First-principles data

Q: What does GFN1-xTB (tight binding) give for ordered ZrS₀.₅Se₁.₅ (P3m1) (remark: doubtful: it relaxed to a cell whose proportions differ from the given one's by over 8%)?
A: The lowest optical phonon frequency at Γ (imaginary shown as negative) is 23.98 1/cm.

Q: What does HSE06@PBE give for YInGeSiO₇ (P1) (+1% biaxial strain in the (001) plane)?
A: The computed minimum direct band gap is 4.754 eV.

Task: estimate the revPBE result for ZrTi₃Si₂Ge₂ (Pmmm) (at 12 GPa).
Answer: computed band gap 0.00 eV

Task: estimate the LAK result for the vanadium tungsten oxide VWO₄ (Cmmm) (at 5 GPa).
Answer: net magnetization 0.36 μB/atom

Task: estimate the PBE result for the lithium silver antimonide Li₂AgSb (Cmcm) (+0.8% biaxial strain in the (001) plane).
Answer: a 8.157 Å, lattice constant b 7.446 Å, c-axis length 5.522 Å, crystal density 4.822 g/cm^3, mean distance to the closest neighbouring atom 2.798 Å and minimum first-shell distance around Sb 2.740 Å

Task: estimate the LDA result for CuAu-ordered GaSb₀.₅As₀.₅ (P4̄m2) (+1.6% biaxial strain in the (110) plane).
Answer: energy difference ΔE with respect to the unstrained lattice 3.801 meV atom⁻¹ and mean biaxial stress (tension positive) 1.507 GPa

Q: What does mBJ give for NaCuH₂S₂ (Pccm) (-0.5% biaxial strain in the (010) plane)?
A: The computed band gap is 2.66 eV.

Q: What does r2SCAN give for the potassium gadolinium iridium sulfide KGdIr₂S₆ (P4/mmm) (remark: doubtful: the run may have ended in a false, metastable or unconverged electronic or spin state)?
A: The mean density of states in a window of roughly ±0.2 eV centred on EF is 0.645 states/eV per atom and the spin polarization around the Fermi energy is -11.64 %.